Calculated properties

- LaIrGa3 (I4mm), (100) surface, 6.4 Å film: PBEsol E_vac − E_F 3.97 eV